{"formula": "Cs₂RuBr₅Cl", "sg": "I4mm", "xc": "PBEsol", "mean density of states in a window of roughly ±0.4 eV centred on EF [states/eV per atom]": 0.464, "DOS spin polarization near EF [%]": -86.83, "Hill shear modulus [GPa]": 6.20, "polycrystalline Young's modulus (Hill) [GPa]": 15.84, "ω_max(Γ) of the simulation cell [cm-1]": 300.4, "largest local spin magnetic moment μ_spin [μ_B]": 1.297}
{"formula": "Nb₃MoS₈", "sg": "R3m", "xc": "HSE06+D3(BJ)", "mean density of states in a window of roughly ±0.4 eV centred on EF [states/eV per atom]": 0.441, "ω_max(Γ) of the simulation cell [cm-1]": 421.6}
{"formula": "PtMn", "sg": "P4/mmm", "case": "+2.25% biaxial strain in the (110) plane", "xc": "SCAN", "mean density of states in a window of roughly ±0.4 eV centred on EF [states/eV per atom]": 0.356, "largest local spin magnetic moment μ_spin [μ_B]": 4.052, "observed": "unstrained PtMn (P4/mmm): ordered moment = 4.3 μB (for Mn, atomically ordered)"}
{"formula": "Hf₂Ta₃NbC₆", "sg": "P3̄m1", "xc": "SCAN", "mean density of states in a window of roughly ±0.4 eV centred on EF [states/eV per atom]": 0.277}
{"formula": "RuPtNiAl₃", "sg": "P4mm", "xc": "SOGGA11", "mean density of states in a window of roughly ±0.4 eV centred on EF [states/eV per atom]": 0.326}
{"formula": "Ta₃NbNi₂", "sg": "Fmm2", "xc": "LDA", "mean density of states in a window of roughly ±0.4 eV centred on EF [states/eV per atom]": 0.976}
{"formula": "AuNi₅", "sg": "Cmmm", "xc": "HSE06", "remark": "doubtful: the cell isn't fully relaxed", "mean density of states in a window of roughly ±0.4 eV centred on EF [states/eV per atom]": 0.277, "DOS spin polarization near EF [%]": -23.89, "largest local spin magnetic moment μ_spin [μ_B]": 1.032}
{"formula": "tungsten monoboride (WB)", "sg": "P2₁/m", "xc": "HSE06", "mean density of states in a window of roughly ±0.4 eV centred on EF [states/eV per atom]": 0.316}
{"formula": "Y3Au3Ag3Al2Ga", "sg": "Imm2", "xc": "HISS", "mean density of states in a window of roughly ±0.4 eV centred on EF [states/eV per atom]": 0.291, "mixing enthalpy with respect to F4̄3m YAuAgAl and F4̄3m YAuAgGa [meV/atom]": -4.336}
{"formula": "1T-niobium ditelluride", "xc": "LDA", "mean density of states in a window of roughly ±0.4 eV centred on EF [states/eV per atom]": 0.612}
{"formula": "ZnCd₃Zr₄Bi₄", "sg": "I4mm", "xc": "PBEsol", "mean density of states in a window of roughly ±0.4 eV centred on EF [states/eV per atom]": 0.492, "Hill shear modulus [GPa]": 30.55, "polycrystalline Young's modulus (Hill) [GPa]": 80.25, "c11 [GPa]": 129.7, "c12 [GPa]": 25.19, "c13 [GPa]": 51.76}
{"formula": "AlRh", "sg": "Cmmm", "xc": "r2SCAN", "mean density of states in a window of roughly ±0.4 eV centred on EF [states/eV per atom]": 0.314, "direction-averaged ωp [eV]": 4.994, "⟨ρλ⟩ (orientational average) [10⁻¹⁶ Ω m²]": 17.38}
{"formula": "PdAl2", "sg": "Fm-3m", "xc": "SCAN+rVV10", "remark": "doubtful", "mean density of states in a window of roughly ±0.4 eV centred on EF [states/eV per atom]": 0.311}
{"formula": "Ba₆InGaO₁₀", "sg": "I4̄2m", "xc": "OFR2", "mean density of states in a window of roughly ±0.4 eV centred on EF [states/eV per atom]": 1.096}
{"formula": "KTlAu₂Te₂", "sg": "C2/m", "xc": "r2SCAN", "mean density of states in a window of roughly ±0.4 eV centred on EF [states/eV per atom]": 0.054}
{"formula": "HfMo2PtS8", "sg": "C2/m", "xc": "r2SCAN", "mean density of states in a window of roughly ±0.4 eV centred on EF [states/eV per atom]": 0.495, "Hill shear modulus [GPa]": 29.44, "polycrystalline Young's modulus (Hill) [GPa]": 73.98, "VRH Poisson's ratio": 0.257, "longitudinal sound velocity vl (polycrystalline) [km s⁻¹]": 4.002, "aggregate shear-wave velocity VS [km s⁻¹]": 2.290}